First-principles data

rhombohedral InRuZr$_6$ (space group R$\bar{3}$, No. 148), neutral In self-interstitial, supercell size: 32 atoms | PBEsol | density of states within about 0.4 eV of the Fermi energy: 0.987 states/eV per atom
trigonal ZnHg$_2$CdS$_4$ (space group P3m1, No. 156) | r2SCAN | calculated smallest valence-to-conduction band gap at the same k-point: 0.541 eV
cubic Co$_4$IrTi (space group F$\bar{4}$3m, No. 216) | PBEsol | density of states within about 0.4 eV of the Fermi energy: 1.258 states/eV per atom | degree of spin polarisation around E$_F$: -51.41 % | largest on-site spin moment: 1.505 μ_B
(100)-oriented tetragonal Hf$_2$ScSi$_2$ surface (space group P4/mbm, No. 127), d$_{slab}$ = 7.0 Å | TM | WF: 3.74 eV
triclinic WCaSrO$_5$ (space group P1, No. 1) | PBEsol | bulk modulus B$_0$: 69 GPa
(101)-oriented tetragonal TaCaGe surface (space group P4/nmm, No. 129), d$_{slab}$ = 7.2 Å | optPBE-vdW | WF: 2.79 eV
MgHfNiZn (space group F-43m) | PBEsol | min. optical phonon freq. at Γ (imag. as negative): 119.6 cm^-1
monoclinic Ga$_2$In$_2$BAs$_5$ (space group Cm, No. 8) | HSE06 | calculated smallest valence-to-conduction band gap at the same k-point: 0.819 eV
HfIrCu4 (space group F-43m), Nb substituting for Hf, 1 in 4 | r2SCAN+SOC | density of states within about 0.4 eV of the Fermi energy: 0.537 states/eV per atom
monoclinic Zn$_6$Cd$_4$Te$_3$SSe$_6$ (space group Pm, No. 6) | N12 | Cd$_2$Zn$_3$S$_2$Se$_3$–Cd$_2$Zn$_3$Te$_2$Se$_3$ mixing energy (R3m endmembers as reference): 13.62 meV per atom
(100)-oriented TaCaNO2 surface (space group I4/mcm), 10.9 Å film | HSE06 | mean nearest-neighbour (NN) spacing: 2.030 Å | distance between the top and bottom atomic planes of the slab: 9.989 Å | shortest interatomic distance: 1.839 Å
(11$\bar{2}$0)-oriented trigonal CoMgK$_2$H$_6$ surface (space group P$\bar{3}$m1, No. 164), d$_{slab}$ = 11.5 Å | r2SCAN | density of states within about 0.2 eV of the Fermi energy: 0.303 states/eV per atom
hexagonal GaMnMg$_{14}$ (space group P$\bar{6}$m2, No. 187), neutral Mg-site vacancy (next to 10 Mg and 2 Mn), supercell size: 48 atoms | PBEsol+DMFT | maximum PM-phase persistent d-shell moment: 3.468 μ_B | maximum short-time (τ = 0) d-shell moment: 3.566 μ_B
(001)-oriented orthorhombic MgCa$_2$S$_3$ surface (space group Immm, No. 71), d$_{slab}$ = 11.6 Å | HSE06 | calculated bandgap energy: 3.32 eV
tetragonal Nb$_{14}$TaSb (space group P4/mmm, No. 123) | r2SCAN | density of states within about 0.4 eV of the Fermi energy: 1.104 states/eV per atom
monoclinic NaLiZnSe2 (space group C2/m, #12) | r2SCAN+rVV10+SOC (remark: doubtful: it includes the strain energy of another functional's geometry) | formation energy per atom: -1.12 eV atom⁻¹